crystalline MoTiN2 on amorphous Al2O3 with 4.5 O/nm² between them / r²SCAN (remark: a learned potential made the glass; this method failed its lab check) / effective work function: 5.504 eV
Zr3Mg–SiO2 interface / r²SCAN (remark: a learned potential made the glass) / effective work function: 3.398 eV / work function of the parted electrode: 3.321 eV
crystalline Ta3NbC4 on amorphous Al2O3 with 7 O/nm² between them / r²SCAN (remark: a learned potential made the glass; this method failed its lab check) / effective work function: 4.447 eV
largely disordered AlCd–Al2O3 interface, interfacial oxygen 2 nm⁻² / r²SCAN (remark: a learned potential made the glass; this method failed its lab check) / effective work function: 3.793 eV
crystalline HfZr–ZrO2 interface, interfacial oxygen 7 nm⁻² / r²SCAN (remark: a learned potential made the glass; this method failed its lab check) / effective work function: 3.488 eV
crystalline Ru3Be–Al2O3 interface, interfacial oxygen 4.5 nm⁻² / r²SCAN (remark: a learned potential made the glass; this method failed its lab check) / effective work function: 5.196 eV
largely disordered AgPb–HfO2 interface, interfacial oxygen 4.5 nm⁻² / r²SCAN (remark: a learned potential made the glass; this method failed its lab check) / effective work function: 4.904 eV
crystalline Ir3Pt–Al2O3 interface, interfacial oxygen 4.5 nm⁻² / r²SCAN (remark: a learned potential made the glass; this method failed its lab check) / effective work function: 6.294 eV
La3V–ZrO2 interface / r²SCAN (remark: a learned potential made the glass; this method failed a lab check: effective work function on HfO₂) / effective work function: 3.645 eV
crystalline Ta3ScN4–Al2O3 interface / r²SCAN (remark: a learned potential made the glass; this method failed its lab check) / effective work function: 4.477 eV
crystalline Au on amorphous ZrO2 with 7 O/nm² between them / r²SCAN (remark: a learned potential made the glass; this method failed its lab check) / effective work function: 6.636 eV
Sn–ZrO2 interface / r²SCAN (remark: a learned potential made the glass; this method failed a lab check: effective work function on HfO₂) / effective work function: 4.125 eV